Simulation summary

[MACE-MPA-0 (machine-learned potential)] KBaFe4As4 (space group #12): formation energy per atom = -0.40 eV atom⁻¹
[PBE] WC-type niobium nitride: formation energy per atom = -1.17 eV atom⁻¹ [observed: NbN (phase not stated): formation enthalpy -59 kcal/mol, or -1.28 eV/atom (298 K)]
[PBE] CoFeB2 (space group #38): formation energy per atom = -0.37 eV atom⁻¹
[PBEsol] Ti2SiGe (space group #47) (remark: doubtful: it includes the strain energy of another functional's geometry): formation energy per atom = -0.56 eV atom⁻¹
[PET-OMat-S (machine-learned potential)] Zr2Fe4SnC (space group #123): formation energy per atom = 0.39 eV atom⁻¹
[LDA] AlHfN2F (space group P-6m2) (remark: doubtful: it includes the strain energy of another functional's geometry): formation energy per atom = -1.84 eV atom⁻¹
[PBEsol] Co3Ni (space group #221): formation energy per atom = 0.00 eV atom⁻¹
[PBE] PdNi3Si8 (space group P4/mmm): formation energy per atom = -0.31 eV atom⁻¹
[PBEsol] CuAu-I-type platinum manganese: formation energy per atom = -0.35 eV atom⁻¹
[PET-OMAD-S (machine-learned potential)] ScGaN2 (space group #123): formation energy per atom = -1.05 eV atom⁻¹
[PBE] cubic perovskite AlBiO3 (space group Pm-3m): formation energy per atom = -1.97 eV atom⁻¹
[PBEsol] PtPdNi2Si4 (space group Pm) (remark: doubtful: it includes the strain energy of another functional's geometry): formation energy per atom = -0.59 eV atom⁻¹